formula & symmetry & system & method & result \\
\hline
Zr$_{2}$VMo$_{2}$ & #166 & - & HSE & bulk modulus B 144 GPa \\
AgBi$_{3}$S$_{6}$ & #2 & +0.8% uniaxial strain along [010] & r²SCAN & lowest q = 0 optical phonon frequency ν$_{opt}$ (minus sign if imaginary) 30.27 cm-1 \\